PET-OMat-S (machine-learned potential) gives Fe₆SiSn₂ [P6̄2m] a formation energy of 0.03 eV/atom.
LAK predicts that GaAl₂B₂P₃N₂ [Imm2] has a theoretical band gap of 0.00 eV.
rVV10 gives a neutral lattice vacancy in As [P3̄m1] (36-atom supercell, elemental reference states) a formation energy of 1.60 eV.
r2SCAN gives Ca₂AgGa₃Al₄ [P4̄m2] a density of states within about 0.4 eV of the Fermi level of 0.254 states/eV per atom.
PBEsol predicts that AgSbS2 [Pnma] has a theoretical band gap of 1.23 eV. In the lab, AgSbS2 (phase not stated) shows a band gap of 1.73 eV.
r²SCAN+D3(BJ) gives a Br-for-Se substitution (site 3 of 5) in Hf₂Sn₂S₃Se₅ [P3m1] (1 out of 15) (remark: doubtful: the moment doesn't fit the electron count, so bands are partly filled on this k-mesh) a net spin moment of the cell of 0.556 μB and a largest spin moment on one atom of 0.084 μB.
r2SCAN predicts that a Fe-for-Mn substitution in Zr₂VMnGe₂ [P4̄m2] (1 out of 4) (remark: doubtful) has a lattice constant a of 3.771 Å, a lattice constant c of 7.181 Å, a mean distance from the doped site to its 8 nearest neighbours of 2.616 Å and a change in volume per atom of -0.555 %.
r2SCAN gives ScBiS₂ [C2/c] a density of states within about 0.4 eV of the Fermi level of 0.125 states/eV per atom.